Calculated properties

* wurtzite BP in P6_3mc, no. 186: DFT (r2SCAN) strongest infrared line 815 cm-1, strongest infrared line's intensity 58.3 km/mol, total infrared intensity 86.1 km/mol, highest polar longitudinal frequency 820 cm-1 [lab value: BP (F-43m): zone-centre LO phonon 830 cm⁻¹ (298 K)]
* Ho3CuSiS7 in P6_3, no. 173, temperature: 600 K: DFT (r2SCAN) lattice thermal conductivity (a) 1.0 W/(m K), lattice thermal conductivity (b) 1.0 W/(m K), lattice thermal conductivity (c) 1.2 W/(m K)
* RhTe6Br3 in R-3c, at 300 K: r2SCAN+rVV10 frequency below which heat is carried in 100 nm grains (50%) 41 cm-1, frequency below which heat is carried in 100 nm grains (90%) 111 cm-1
* LiP in P2_1/c, no. 14, free carriers (electrons): r2SCAN+SOC (remark: The undoped crystal's own electrons and holes change the coefficient by 10 μV/K or more up to 10¹⁸ per cm³ at 900 K, and the second set's often at heavier doping and lower temperature too. Those values hang on the gap, and on giving electrons and holes the same relaxation time. r2SCAN usually makes a gap too narrow. HSE06 gives these bands a gap of 1.49 eV) Seebeck coefficient at 900 K (doping 1e+18 per cm³) -595 μV/K, Seebeck coefficient at 900 K (doping 1e+19 per cm³) -440 μV/K, Seebeck coefficient at 900 K (doping 1e+20 per cm³) -258 μV/K, Seebeck coefficient at 900 K (doping 1e+21 per cm³) -126 μV/K
* Rb2NaAl6F21 in C2: DFT (r2SCAN) strongest Raman line 445 cm-1, strongest Raman line percent of area 22, strongest Raman line efficiency 3.1 ×10⁻⁹ per cm per sr, total Raman efficiency 14 ×10⁻⁹ per cm per sr, mean electronic permittivity 1.87
* ZrW2O8 in C2/m, no. 12: r2SCAN+rVV10 rms displacement at 298 K (O, a) 0.111 Å, rms displacement at 298 K (O, b) 0.112 Å, rms displacement at 298 K (O, c) 0.122 Å
* GeSiO4 in I-4, no. 82, temperature: 600 K: DFT (r2SCAN) frequency below which heat is carried (50%) 97 cm-1, frequency below which heat is carried (90%) 218 cm-1
* Ba3SrCa2W2O12 in P1, no. 1: DFT (r2SCAN) strongest Raman line 827 cm-1, strongest Raman line percent of area 25, strongest Raman line efficiency 130 ×10⁻⁹ per cm per sr, total Raman efficiency 540 ×10⁻⁹ per cm per sr, mean electronic permittivity 4.13